Simulation summary

Compound; Symmetry; Case; Functional; Magnesium-25 quadrupole coupling constant eQV_zz/h [MHz]; Voronoi spin population of the atom [electrons]
MgO; Fm-3m; Ga on Mg's site next to a vacancy of Mg, charge +2, spin 3/2, about C2v symmetry, nucleus: Mg with 6 O at 2.03 to 2.20 Å, 4.78 Å from the atom with the most spin, mean of 2 alike; PBEsol on HSE06 geometries; 1.48; 0.005